amorphous phase of SnO2, reaction Sn-O + NH3 → Sn-NH2 + H-O of one molecule with one Sn-O bond, product structure, from one representative bond of length 2.07 Å between the attacked Sn (bound to 5 O) and the departing O (bound to 3 Sn, at 113° and 128° to the bond); r²SCAN+rVV10 (remark: a learned potential made the glass; other bonds change too; the attacked bond doesn't fully break); distance from the attacked Sn to the leaving O 2.00 Å; distance from the attacked Sn to the molecule's N 2.25 Å; distance from the molecule's N to the transferred H 2.40 Å; distance from the leaving O to the transferred H 1.02 Å